r2SCAN meta-GGA predicts that a zinc-on-magnesium substitution (ZnMg) in cubic Cu5Mg (F-43m, no. 216) (1/4 substitution) has a ΔE_sub of 0.64 eV.
DFT-LDA gives an orthorhombic InAuMgCa(010) slab (Cmc2_1, no. 36) (t_film = 10.4 Å) a N(E) within ~0.2 eV of EF of 0.508 states/eV per atom.
HISS gives an orthorhombic NiCoSi(001) slab (Pnma, no. 62) (t_film = 10.5 Å) an E_vac − EF of 4.77 eV.
SevenNet-0 (machine-learned potential) gives trigonal NiPd2Te6 (P-31m, no. 162) an E_f of -0.34 eV per atom.
DFT (PBEsol) gives a monoclinic ZrF4(001) slab (P2_1/c, no. 14) (t_film = 15.3 Å) a surface energy per unit area of 0.58 J/m^2.
DFT (PBEsol) gives Cu2GeSeTe2 (Imm2) a N(E) within ~0.2 eV of EF of 0.249 states/eV per atom.
DFT (PBEsol) gives an iron-on-copper substitution (FeCu) (next to 7 Cu, 2 Ni and 3 Zn) in triclinic Zn4Cu7Ni (P-1, no. 2) (1/14 substitution) a ΔE_sub of 0.54 eV.
r2SCAN meta-GGA gives the neutral indium vacancy (VIn) in hexagonal In3Y10Te3 (P-62m, no. 189) (32 atoms per supercell) a N(E) within ~0.4 eV of EF of 0.797 states/eV per atom.